## hcp Er
r²SCAN results
electrons outside the atoms per formula unit: 0.02